DFT results

When w-AlN:Fe with Fe at 8.33% of cation sites (stress-free, one quasi-random Al44Fe4N48 cell) is calculated with GGA-PBEsol (remark: the gap is narrow, which makes responses unsure), the longitudinal sound velocity v$_{33}$^D is 10.34 km s⁻¹. When w-ZnS:Cd with Cd at 16.7% of cation sites (stress-free, one quasi-random Zn40Cd8S48 cell) is calculated with r²SCAN (remark: not checked against measurements), the longitudinal sound velocity v$_{33}$^D is 5.69 km s⁻¹.